Calculations on a Ga atom (bonded to 4 O; 3.27 Å from the defect) at an O vacancy holding one H (charge -1; as H on metal; the missing O was bonded to 1 Ga and 3 Zn; nearest metals Zn at 2.0 Å, Ga at 2.2 Å, Zn at 2.5 Å, Zn at 2.5 Å and Zn at 2.7 Å) in amorphous InGaZnO4 of low density (5.53 g/cm³) with LAK on r2SCAN geometries (remark: such values missed their lab check; a learned potential made the glass; it may ionize in a larger cell; metals trap two of the electrons, and in HSE06 such forms are almost never as stable as charge +1) yield a ⁷¹Ga C_Q of 6.8 MHz.